First-principles data

cubic SiC (3C, F-43m) with 3.12% of the carbon atoms replaced by tellurium (1.5×10²¹ cm⁻³), without spin-orbit coupling, periodic arrangement of neutral dopant atoms, undoped bulk r2SCAN cell dimensions
functional: LAK on r2SCAN geometries
remark: not checked against measurements; the mass is rough, as the band is strongly mixed
band velocity renormalization v/v_undoped at the Fermi surface (corrected for Brillouin-zone folding): 1

3C polytype of SiC (F-43m) in which antimony substitutes for 1.56% of the silicon atoms (7.6×10²⁰ dopants per cm³), without spin-orbit coupling, periodic arrangement of neutral dopant atoms, undoped bulk r2SCAN cell dimensions
functional: HSE06 on r2SCAN geometries
remark: not checked against measurements
band velocity renormalization v/v_undoped at the Fermi surface (corrected for Brillouin-zone folding): 1
fraction of spectral weight remaining in the unfolded band at the Fermi surface (FS): 99 %
Sb character of the band at the Fermi surface: 4.7 %
band weight on replaced host atom (undoped, at FS): 1.1 %

β-Ga2O3 (C2/m) with Y on 4.17% of the Ga sites (1.6×10²¹ cm⁻³), periodic array of neutral dopants, site beside 6 O, at the undoped r2SCAN lattice, site symmetry m, no spin-orbit coupling
functional: DFT-r2SCAN
remark: not checked against measurements
doped-to-undoped conduction band velocity ratio at the filling level for one electron per dopant, corrected for supercell band folding: 1
Bloch character of the unfolded conduction band at the filling level for one electron per dopant atom: 94 %
projection of the conduction band onto Y atoms at the Fermi energy for one electron per dopant atom: 0.8 %
percentage contribution of the replaced atom to the undoped conduction band, at the level it would fill to if each dopant gave one electron: 2.0 %

SnO₂ (tetragonal, P42/mnm) with 3.12% Si occupancy of the Sn site (8.6×10²⁰ cm⁻³), without spin-orbit coupling, periodic arrangement of neutral dopant atoms, undoped bulk r2SCAN cell dimensions
functional: DFT-r2SCAN
remark: not checked against measurements
doped-to-undoped conduction band velocity ratio at the filling level for one electron per dopant, corrected for supercell band folding: 1
Bloch character of the unfolded conduction band at the filling level for one electron per dopant atom: 99 %
projection of the conduction band onto Si atoms at the Fermi energy for one electron per dopant atom: 0.7 %
percentage contribution of the replaced atom to the undoped conduction band, at the level it would fill to if each dopant gave one electron: 1.7 %

3C-SiC (F-43m) with N on 0.926% of the C sites (4.5×10²⁰ cm⁻³), periodic array of neutral dopants, at the undoped r2SCAN lattice, no spin-orbit coupling
functional: TASK on r2SCAN geometries
remark: not checked against measurements
band velocity renormalization v/v_undoped at the Fermi surface (corrected for Brillouin-zone folding): 1
fraction of spectral weight remaining in the unfolded band at the Fermi surface (FS): 96 %
N character of the band at the Fermi surface: 0.9 %
band weight on replaced host atom (undoped, at FS): 0.3 %

SnO₂ (P42/mnm) with a substitutional germanium concentration of 1.7×10²¹ cm⁻³ (6.25% of the tin positions), without spin-orbit coupling, periodic arrangement of neutral dopant atoms, undoped bulk r2SCAN cell dimensions
functional: TASK on r2SCAN geometries
remark: not checked against measurements
doped-to-undoped conduction band velocity ratio at the filling level for one electron per dopant, corrected for supercell band folding: 1
Bloch character of the unfolded conduction band at the filling level for one electron per dopant atom: 98 %
projection of the conduction band onto Ge atoms at the Fermi energy for one electron per dopant atom: 4.0 %
percentage contribution of the replaced atom to the undoped conduction band, at the level it would fill to if each dopant gave one electron: 3.3 %

heavily doped GaAs (F-43m) with 1.56% substitution of As by Si ([Si] = 3.4×10²⁰ cm⁻³), without spin-orbit coupling, periodic arrangement of neutral dopant atoms, undoped bulk r2SCAN cell dimensions
functional: TASK on r2SCAN geometries
remark: not checked against measurements
band velocity renormalization v/v_undoped at the Fermi surface (corrected for Brillouin-zone folding): 0.98
fraction of spectral weight remaining in the unfolded band at the Fermi surface (FS): 92 %
Si character of the band at the Fermi surface: 3.0 %
band weight on replaced host atom (undoped, at FS): 1.2 %

3C-SiC (F-43m) with Ge on 3.7% of the Si sites (1.8×10²¹ cm⁻³), periodic array of neutral dopants, at the undoped r2SCAN lattice, no spin-orbit coupling
functional: HSE06 on r2SCAN geometries
remark: not checked against measurements
doped-to-undoped conduction band velocity ratio at the filling level for one electron per dopant, corrected for supercell band folding: 1
Bloch character of the unfolded conduction band at the filling level for one electron per dopant atom: 99 %
projection of the conduction band onto Ge atoms at the Fermi energy for one electron per dopant atom: 2.7 %
percentage contribution of the replaced atom to the undoped conduction band, at the level it would fill to if each dopant gave one electron: 2.5 %